polar o-Hf0.75Zr0.25O2 with 6.25% of the cations replaced by Sc and 1.56% of the O sites left vacant as compensation, stress-free, one quasi-random Hf23Zr7Sc2O63 cell, uniform polarization reversal with the polar and spacer layers swapping roles | PBEsol (remark: not checked against measurements) | end-point energy difference of the switching path (final minus initial) at fixed dopant arrangement 13.9 meV per formula unit | c-axis spontaneous polarization, half the polarization change on switching 50.6 μC/cm²
bilayer of H-WSeTe (Se-W-Te from the bottom) on H-WSeTe (Te-W-Se from the bottom) sliding from AbA BcB to AbA CaC stacking, sites lettered from the bottom, anions in capitals | optB86b-vdW (remark: not checked against measurements) | in-plane lattice constant held at the single-layer value 3.410 Å | shift in the vacuum electrostatic potential step, Δ(V_above − V_below) 139.7 mV | switchable 2D polarization (half the absolute change in out-of-plane dipole moment per unit area) 0.618 pC/m | single-layer 2D elastic constant C11 109.8 N/m | single-layer 2D elastic constant C12 17.9 N/m
N vacancy in the near-interface region of Si3N4 on polar-face Al0.25Ga0.75N, 5.5 Å into the amorphous Si3N4 from interface 1, the metal face, (0001), of Al0.25Ga0.75N against Si3N4, at a site bonded to 3 Si | r²SCAN (remark: one site in one model; shallow levels aren't counted; the defect moves or rebonds away from this site) | preferred charge state in the p-type limit (Fermi level at the Al0.25Ga0.75N VBM) 1 e | stable charge state at the CBM of Al0.25Ga0.75N -1 e
gaseous Hf(NHtBu)(OMe)3, name: (tert-butylamido)trimethoxohafnium | B2GP-PLYP-D3(BJ)//ωB97X-D3(BJ) (remark: not checked against measurements; the ion is at best metastable) | EA_ad -0.64 eV | anion VDE 0.31 eV